Simulation summary

formula & symmetry & case & functional & remark & result \\
\hline
hafnium zirconate & #7 & strontium-for-hafnium substitution complexed with a missing oxygen atom ($\mathrm{Sr_{Hf}}$–$\mathrm{V_{O}}$), polar orthorhombic phase, Hf and Zr in alternate (001) planes, charge -1, spin 1/2, on the O site with 2 Hf and 1 Zr at a mean 2.11 Å, about C1 symmetry, nucleus: Zr with 7 O at 2.04 to 2.27 Å, 3.53 Å from the atom with the most spin & HSE06 & - & ⁹¹Zr quadrupole coupling constant C$_Q$ 21.7 MHz; asymmetry parameter η 0.60; Voronoi spin population of the atom 0.008 electrons; PAW-sphere s spin population of the atom 0.003 electrons; d-projected spin magnetization within the atom's PAW sphere 0.005 electrons \\
baddeleyite (zirconium oxide) & - & scandium-for-zirconium substitution complexed with a scandium-for-zirconium substitution ($\mathrm{Sc_{Zr}}$–$\mathrm{Sc_{Zr}}$), charge -1, spin 1/2, about C1 symmetry, nucleus: Zr with 7 O at 2.05 to 2.24 Å, 2.24 Å from the atom with the most spin & HSE06 & this charge is never the stable one & ⁹¹Zr quadrupole coupling constant C$_Q$ -32.7 MHz; asymmetry parameter η 0.42; Voronoi spin population of the atom -0.013 electrons; PAW-sphere s spin population of the atom -0.002 electrons; integrated p spin density inside the atomic PAW sphere -0.001 electrons; d-projected spin magnetization within the atom's PAW sphere -0.010 electrons \\